| Compound | Space group | System | Functional | Remark | Result |
|---|---|---|---|---|---|
| trigonal Ga5GeZn2 | P3m1, trigonal | - | PET-MAD-S 1.6 (machine-learned potential) | without LO-TO splitting | top zone-centre optical mode 249 cm-1 |
| NaMnO2 | P-1 | at 4.5 GPa | HSE03 | - | net magnetic moment μ 0.00 Bohr magnetons per atom |
| orthorhombic Mn3O4 (manganomanganic oxide) | Fdd2, orthorhombic | uniaxial strain ∥ [001]: -2.4% | PBEsol | - | maximum distance from Mn to its first-shell neighbors 1.987 Å; avg. transverse strain εT 0.957 % |
| trigonal S2Se3Sn4Te3 | P3m1, trigonal | - | r2SCAN+D3(BJ) | - | calculated Eg 0.00 eV |